| crystal | symmetry | system | functional | remark | result |
|---|---|---|---|---|---|
| monoclinic HfO2 | P21/c | La on Hf's site next to Sc on Hf's site, charge -1, spin 1/2, about C1 symmetry, nucleus: Sc with 7 O at 2.03 to 2.63 Å, part of the defect, 2.04 Å from the atom with the most spin | HSE06 | this charge is never the stable one | Voronoi atomic spin population ρ -0.012 electrons; PAW-sphere s spin population of the atom -0.001 electrons; spin-up minus spin-down p occupation in the atom's PAW sphere -0.002 electrons; atomic d spin population ρ$_{d}$ (PAW sphere) -0.011 electrons |
| bare Ir(111) slab | - | O atom (in C2CoNO3; bonded to N) of reacted Co(CO)3(NO) (split into C2CoNO3 (on Ir) and CO (on Ir)), 0.98 nm⁻² coverage | PBEsol ΔSCF on r2SCAN+rVV10 geometries | not checked against measurements; other products may be lower | O 1s BE shift (after adding the work function of the surface without adsorbates, reference: O attached to N in Co(CO)$_{3}$(NO) vapor) -3.30 eV |
| a single Bi adatom at a B step (with a triangular microfacet) of Pd(111) | - | - | transition-state theory on RPBE with PBEsol's prefactor | the same calculation in r2SCAN+rVV10 missed its lab check on barriers; the slab's magnetism may be an artefact | step-down hop rate per path at 25 °C 0.12 s⁻¹; step-down hop rate per path at 100 °C 50 s⁻¹; step-down hop rate per path at 250 °C 50000 s⁻¹; step-down hop rate per path at 400 °C 2.3e+06 s⁻¹ |
| one titanium atom on an unsupported, defect-free monolayer of 1H-MoTe$_{2}$ | - | - | HSE06+rVV10 on r2SCAN+rVV10 geometries | the same calculation in r2SCAN+rVV10 missed its lab check; at its deepest site the atom has taken the place of one Mo, which it pushed off | adsorption energy at the most stable site, relative to the isolated atom (positive = bound) 4.58 eV |